Calculated properties

According to PBEsol ΔSCF on HSE06 geometries, a Hf atom (bonded to 6 O at 2.02 to 2.64 Å and 1 Si at 2.69 Å; 1.9 Å from the defect's centre; 1.1 Å into the monoclinic HfO2 from the interface) at an O vacancy (charge -1; spin moment 1 μB; 0.6 Å into the amorphous SiO2 from the interface) in a stack of m-HfO2(001)/a-SiO2 heterostructure (remark: atoms' shifts narrowly missed their lab check; one small model of the interface; the mean of any spin-split line; the frozen core made Hf's shifts 21% too large in test molecules) has a shift in the hafnium 4f binding energy from its average in the interior of the monoclinic HfO2 in the structure without the defect of -1.22 eV. At the PBEsol ΔSCF on r2SCAN geometries level, S on O's site next to Y on Hf's site in monoclinic HfO2 in P21/c (charge -1, on the O site with 3 Hf at 2.04 to 2.14 Å, atom: Hf with 6 O at 2.05 to 2.28 Å and 1 S at 2.38 Å, 2.4 Å from the defect) (remark: such values missed their lab check, which had only other elements; the frozen core may make Hf's shifts 10 to 20% too large) shows a Hf 4f core-electron binding energy shift (ΔCEBE) relative to the pristine lattice of -0.46 eV. According to PBEsol ΔSCF on HSE06+D3(BJ) geometries, a Hf atom (bonded to 6 O at 2.01 to 2.18 Å; 2.2 Å from the defect's centre; 6.0 Å into the amorphous HfO2 from the interface) at an O vacancy (charge +2; 6.4 Å into the amorphous HfO2 from the interface) in a stack of monolayer WSe2 capped with amorphous HfO2 (remark: atoms' shifts narrowly missed their lab check; one small model of the interface; includes a wider rearrangement of the stack; an unsure alignment; atoms move off their sites; the defect has rebonded away from its first site; the frozen core made Hf's shifts 21% too large in test molecules) has a ΔE_B(Hf 4f) referenced to the average line position inside the a-HfO2 layer without the defect of 0.16 eV, a ΔE_init(Hf 4f) relative to the mean binding energy inside defect-free a-HfO2 of 0.15 eV and a Hf 4f final-state shift, referenced to the mean peak position in the interior of the pristine amorphous HfO2 of 0.01 eV. According to HSE06 ΔSCF on HSE06+D3(BJ) geometries, a Hf atom (bonded to 5 O at 1.93 to 2.12 Å; 2.5 Å from the defect's centre; 2.0 Å into the amorphous HfO2 from the interface) at an O vacancy (charge +2; 2.1 Å into the amorphous HfO2 from the interface) in a stack of amorphous HfO2 on monolayer WS2 (remark: atoms' shifts narrowly missed their lab check; one small model of the interface; includes a wider rearrangement of the stack; the frozen core made Hf's shifts 21% too large in test molecules) has a defect-induced shift in the Hf 4f binding energy of the same atom of 0.47 eV. At the LAK ΔSCF on r2SCAN geometries level, a Hf atom (bonded to 1 H at 1.99 Å, 5 O at 2.07 to 2.31 Å and 1 N at 2.34 Å; bonded to the added H; 2.4 Å into the amorphous HfO2 from the electrode's outer plane) at interstitial H (1.6 Å into the amorphous HfO2 from the electrode's outer plane) in a stack of amorphous HfO2 between TiN(001) electrodes (remark: atoms' shifts narrowly missed their lab check; one small model of the interface; the stack has a lower, rebuilt form; includes a wider rearrangement of the stack; atoms move off their sites; without the defect, a final state screened by an electron from the metal, up to 1 eV under the poorly screened one; a final state screened by an electron from the metal, up to 1 eV under the poorly screened one; the frozen core made Hf's shifts 21% too large in test molecules) shows a defect-induced shift in the Hf 4f binding energy of the same atom of 0.44 eV. At the PBEsol ΔSCF on HSE06 geometries level, a Hf atom (bonded to 5 O at 2.03 to 2.76 Å; 1.8 Å from the defect's centre; 0.5 Å into the amorphous HfO2 from the interface) at an O vacancy (charge -2; 0.5 Å into the amorphous HfO2 from the interface) in a stack of a-HfO2-coated a-Al2O3 (remark: atoms' shifts narrowly missed their lab check; one small model of the interface; includes a wider rearrangement of the stack; the frozen core made Hf's shifts 21% too large in test molecules) shows a ΔE_B(Hf 4f) referenced to the average line position inside the a-HfO2 layer without the defect of -0.82 eV, a ΔE_init(Hf 4f) relative to the mean binding energy inside defect-free a-HfO2 of -0.30 eV and a Hf 4f final-state shift, referenced to the mean peak position in the interior of the pristine amorphous HfO2 of -0.52 eV.